Computed values

When S4 Sn1 Zr1 (No. 74) is calculated with PBE, the volume is 24.4 Å³ per atom.
When YSc2Al3N6 (Cm) is calculated with PBE, the volume is 11.1 Å³ per atom.
When O6 Sr2 Ti1 Zr1 (No. 225) is calculated with PBE, the volume is 13.3 Å³ per atom.
When ordered Sn0.125Si0.875 (No. 12) is calculated with GFN1-xTB (tight binding), the volume is 22.9 Å³ per atom.
When chalcopyrite LiInSe2 (I-42d) is calculated with MACE-MPA-0 (machine-learned potential), the volume is 26.9 Å³ per atom.
We ran PET-MAD-S 1.6 (machine-learned potential) on Ga2PSb (P-4m2) and found that its volume is 24.3 Å³ per atom.
We ran PBE on Al3 As1 P2 (No. 44) and found that its volume is 21.8 Å³ per atom.
We ran PET-MAD-S 1.6+D3(BJ) (machine-learned potential) on Mo2 S5 Se3 W2 (No. 8) and found that its volume is 18.9 Å³ per atom.
When Ir1 O4 W1 (No. 14) is calculated with MACE-MPA-0 (machine-learned potential), the volume is 11.6 Å³ per atom.
When Si4 Ti1 V1 (No. 22) is calculated with PBE, the volume is 13.5 Å³ per atom.
We ran PBE on Ga1 In2 Te3 (No. 71) and found that its volume is 29.5 Å³ per atom.
We ran CHGNet 0.3.0 (machine-learned potential) on Ni2HfTiO6 (R3) and found that its volume is 10.9 Å³ per atom.